DFT results

reaction SiH3N(CH3)2* → N(CH3)2* + SiH3* on Si-terminated MnP-type RhSi(011) (axes b < a < c) precovered with 3.8 N(CH3)2 per nm², surface cell area 1.58 nm² by harmonic transition-state theory on optB88-vdW//rev-vdW-DF2 (remark: the same calculation in rev-vdW-DF2 missed its lab check on clean surfaces' barriers; the layer rearranges into a higher form than its reference, and a lower one may exist; any barrier to entering the layer is left out; only an estimate, as no saddle converged; may be too fast, as any rise to the separated fragments isn't counted) -> log10 of the unblocked reaction probability per gas-surface encounter at 300 °C (no blocking by the layer) -5.1
splitting of adsorbed TaCl5 into adsorbed TaCl4 and one chlorine adatom on Al-terminated Al3Ta(110) with aluminum predeposited at an areal density of 17.2 atoms/nm², surface cell area 1.4 nm² by harmonic transition-state theory on RPBE//rev-vdW-DF2 (remark: no saddle was found on the path; may be too fast, as any rise to the separated fragments isn't counted) -> reactive sticking coefficient at 300 °C (log10) -10.2
dissociation of adsorbed Nb(CH3)3Cl2 into adsorbed Nb(CH3)3Cl and adsorbed Cl on the Si-terminated (10-12) surface of NbSi2 precovered with 7.8 Cl per nm², surface cell area 1.53 nm² by harmonic transition-state theory on RPBE//rev-vdW-DF2 (remark: the layer has a lower arrangement that the search missed; the surface itself rearranges; the layer rearranges into a higher form than its reference, and a lower one may exist; may be too fast, as any rise to the separated fragments isn't counted) -> log10 of the unblocked reaction probability per gas-surface encounter at 300 °C (no blocking by the layer) -61.3
N2H4* → NH2NH* + H* on Mo(110) precovered with 7.1 CO/nm², surface cell area 1.12 nm² by harmonic transition-state theory on optB88-vdW//rev-vdW-DF2 (remark: the same calculation in rev-vdW-DF2 missed its lab check on clean surfaces' barriers; any barrier to entering the layer is left out) -> log10 of the unblocked reaction probability per gas-surface encounter at 300 °C (no blocking by the layer) 0.0
RuCl2(CO)3* → RuCl2(CO)2* + CO* on CH3-precovered Ru(0001) (3.9 CH3/nm²), surface cell area 1.02 nm² by harmonic transition-state theory on rev-vdW-DF2 (remark: this method missed its lab check on clean surfaces' barriers; may be too fast, as any rise to the separated fragments isn't counted) -> log10 of the unblocked reaction probability per gas-surface encounter at 300 °C (no blocking by the layer) 0.0
reaction Ir(EtCp)(cod)* → Ir(EtCp)* + cod* on Ir(211) precovered with 7.7 O per nm², 1.82 nm² cell, cod: 1,5-cyclooctadiene by harmonic transition-state theory on rev-vdW-DF2 (remark: this method missed its lab check on clean surfaces' barriers; any barrier to entering the layer is left out; may be too fast, as any rise to the separated fragments isn't counted) -> log10 of the unblocked reaction probability per gas-surface encounter at 300 °C (no blocking by the layer) 0.0
RhCl(CO)2* → Rh(CO)2* + Cl* on Rh(211) precovered with 7.5 NH/nm², surface cell area 1.07 nm² by harmonic transition-state theory on RPBE//rev-vdW-DF2 (remark: the layer rearranges into a higher form than its reference, and a lower one may exist; may be too fast, as any rise to the separated fragments isn't counted) -> log10 of the unblocked reaction probability per gas-surface encounter at 300 °C (no blocking by the layer) 0.0
splitting of adsorbed Si3H8 into adsorbed SiH3SiHSiH3 and one hydrogen adatom on Si-terminated NiSi2(111) with silicon predeposited at an areal density of 15.6 atoms/nm², surface cell area 1.15 nm² by harmonic transition-state theory on RPBE//rev-vdW-DF2 -> reactive sticking coefficient at 300 °C (log10) -12.6
the reaction SiHCl3* → SiCl3* + H* on Ni-terminated δ-Ni2Si(100) (axes b < a < c) precovered with 5.7 CO per nm², 1.05 nm² cell by harmonic transition-state theory on optB88-vdW//rev-vdW-DF2 (remark: the same calculation in rev-vdW-DF2 missed its lab check on clean surfaces' barriers; the layer rearranges into a higher form than its reference, and a lower one may exist; may be too fast, as any rise to the separated fragments isn't counted) -> log10 of the unblocked reaction probability per gas-surface encounter at 300 °C (no blocking by the layer) 0.0
the reaction Ti(CH3)2Cp2* → Ti(cyclo[CCHCHCHCH])(CH3)2(Cp)* + H* on Si-terminated C54-TiSi2(111) precovered with 5.5 I per nm², 1.82 nm² cell by harmonic transition-state theory on RPBE//rev-vdW-DF2 (remark: the surface itself rearranges; the layer rearranges into a higher form than its reference, and a lower one may exist; may be too fast, as any rise to the separated fragments isn't counted) -> log10 of the unblocked reaction probability per gas-surface encounter at 300 °C (no blocking by the layer) -33.8
reaction CoCp2* → Co(cyclo[CCHCHCHCH])(Cp)* + H* on Co/Si-terminated CoSi(100) precovered with 2.6 N(CH3)2 per nm², surface cell area 1.56 nm² by harmonic transition-state theory on RPBE//rev-vdW-DF2 (remark: any barrier to entering the layer is left out; may be too fast, as any rise to the separated fragments isn't counted) -> log10 of the unblocked reaction probability per gas-surface encounter at 300 °C (no blocking by the layer) -15.6
reaction Al(CH3CH(CH2)CH3)3* → Al(CH3CH(CH2)CH3)2* + CH3CH(CH2)CH3* on Al-terminated RuAl(100) precovered with 1.2 dmbd per nm², 1.61 nm² cell, dmbd: 2,3-dimethylbutadiene by harmonic transition-state theory on optB88-vdW//rev-vdW-DF2 (remark: the same calculation in rev-vdW-DF2 missed its lab check on clean surfaces' barriers; any barrier to entering the layer is left out; may be too fast, as any rise to the separated fragments isn't counted) -> log10 of the unblocked reaction probability per gas-surface encounter at 300 °C (no blocking by the layer) -6.9
reaction NiCp2* → Ni(Cp)* + (Cp)* on Ni/Si-terminated NiSi(111) precovered with 5.2 CH3 per nm², surface cell area 1.54 nm² by harmonic transition-state theory on RPBE//rev-vdW-DF2 (remark: a lower path, on which other bonds change too, may exist; DFT didn't follow the whole path; the saddle is mainly another motion than the bond's breaking; may be too fast, as any rise to the separated fragments isn't counted) -> log10 of the unblocked reaction probability per gas-surface encounter at 300 °C (no blocking by the layer) -40.4
reaction Pt(CH3)3(Cp)* → Pt(CH3)2(Cp)* + CH3* on Si-terminated PtSi(011) (axes b < a < c) precovered with 3.8 CH3 per nm², surface cell area 1.58 nm² by harmonic transition-state theory on RPBE//rev-vdW-DF2 (remark: the saddle is mainly another motion than the bond's breaking; may be too fast, as any rise to the separated fragments isn't counted) -> log10 of the unblocked reaction probability per gas-surface encounter at 300 °C (no blocking by the layer) -16.7
splitting of adsorbed MoOCl4 into adsorbed MoOCl3 and one chlorine adatom on Si-terminated Mo3Si(110) with silicon predeposited at an areal density of 8.9 atoms/nm², surface cell area 1.35 nm² by harmonic transition-state theory on rev-vdW-DF2 (remark: this method missed its lab check on clean surfaces' barriers; no saddle, as the path falls straight to the products; may be too fast, as any rise to the separated fragments isn't counted) -> reactive sticking coefficient at 300 °C (log10) 0.0